Ga4TeSe3 (P3m1, No. 156), aluminum incorporated on the gallium sublattice (site 2 of 4), substitution level 1/16
functional: SevenNet-0+D3(BJ) (machine-learned potential)
substitution energy: -0.01 eV

calcium telluride (CaTe), (110) film, approx. thickness 9 Å, Zn instead of the outermost Ca
functional: GGA-PBEsol
electron affinity: 5.54 eV

SnGeO4 (Cmmm, No. 65)
functional: LDA
calculated band gap: 1.00 eV

Pt (Fm-3m), neutral Pt vacancy, 27-atom cell, from the pure elements
functional: r²SCAN
remark: doubtful
formation energy: 0.63 eV
experiment: Pt (fcc, Fm-3m): vacancy formation energy 1.3 eV

MgS (P63mc), (10-10) surface, 3.5 Å film
functional: r²SCAN
electron affinity: 2.24 eV

Pt2S2SeTe (Pm, No. 6)
functional: PBE+D3(BJ)
lattice constant a: 4.946 Å
lattice constant b: 3.721 Å
lattice constant c: 6.482 Å

BVCGe (R3m), sheet, 3 layers
functional: PBE+D3(BJ)
cleavage energy: 0.71 J/m²

D03 Cu3Al, neutral aluminum vacancy, Al-rich case, periodic cell with 32 atoms
functional: r2SCAN+D3(BJ)-ATM
formation energy: 2.04 eV

CdZrCSe(11-20) slab (P3m1, No. 156), 4.0 Å thick layer
functional: LDA
remark: doubtful: it includes the strain energy of another functional's geometry
surface energy: 0.79 J/m²

CoPd, (100) film, about 8 Å thick ({110} on the underlying cubic axes), with Ir for the outermost Pd
functional: LDA
work function: 5.04 eV

GaGe8Si3 (P1, No. 1), small pair separation
functional: GGA-PBE
remark: doubtful
interaction energy of the pair (negative for attraction): -0.064 eV

RuNiGeSi (Pm, No. 6)
functional: SevenNet-l3i5 (machine-learned potential)
bulk modulus: 179 GPa